InAl2F9 (space group P321), (10-10) surface; r2SCAN; ionization potential: 10.2 eV